Computed values

Within r²SCAN+rVV10, Ca8In3 (P-1) is found to have a formation energy of -0.42 eV per atom. NiPTe3 (C2/m) was studied in r²SCAN+rVV10, where its formation energy equals -0.04 eV per atom. Within r2SCAN, YPdGe (Imm2) is found to have a formation energy of -1.05 eV per atom. Within r2SCAN, ThFe2Si2 (I4/mmm) is found to have a formation energy of -0.54 eV per atom.